Q: What does r2SCAN+rVV10 give for a surface N atom (bonded to 5 Ta, and to Si of the adsorbate; 0.6 Å below the adsorbate-free surface's top heavy atom) beside intact adsorbed Si2H6 on clean (100) facet of the cubic polymorph of TaN (distorted structure) (0.65 nm⁻² coverage) (remark: the thin slab distorts; the surface is metastable, as it has a lower form; at best metastable, as a reacted form is lower)?
A: The length of the shortest nitrogen–tantalum bond is 2.24 Å, the longest N–Ta bond length is 2.45 Å and the length of the N-Si bond to the adsorbed species is 1.75 Å.